Computed values

We ran transition-state theory on optB88-vdW//r²SCAN+rVV10 on the reaction MoO2Cl2 → MoO2Cl* + Cl* at a full inhibitor layer of butanethiol (bound by BuSH → C4H9* + S* + ½ H2; 2.7 per nm²), less one molecule per cell, on bare W(110) (1.48 nm² cell, gas at 10 Pa) (remark: not checked against measurements; an upper limit; with estimated vibrations) and found that its log10 of the reaction probability per collision (400 °C) is 0.0. When the reaction of [Zn(HO2)(H2O)5]⁺ with HO2⁻ in water yielding dissolved [Zn(HO2)2(H2O)3] plus 2 H2O (ligand, in any protonation state: peroxide) is calculated with DLPNO-CCSD(T)/CBS//B3LYP-D4 plus ωB97M-V/SMD solvation with no outer waters (remark: the same calculation in ωB97M-V/SMD missed its lab check; the method's mean absolute error on like measurements is 9.5 log units), the log10 of the binding constant at 25 °C is 11.5. When a short-circuited Rh(111)/Hf0.5Zr0.5O2(111)/Rh(111) capacitor with the film in the ferroelectric Pca2_1 phase (idealized single-domain stack with sharp interfaces, ordered alloy film of 8 cation planes, its in-plane lattice imposed on cubic close-packed Rh, polarization taken as the change from cubic fluorite) is calculated with TASK on r²SCAN+rVV10 geometries (remark: the same calculation in r2SCAN+rVV10 missed its lab check; includes any change in the interface's bonding), the change in the electron barrier on polarization switching (pointing away from the electrode minus toward it) is -0.12 eV. We ran LDA on PBEsol geometries on randomly placed interstitial H atoms in MoSi2 (space group I4/mmm) (3.2 per 100 lattice sites) and found that its density of states at the Fermi level is 0.13 states/(eV atom).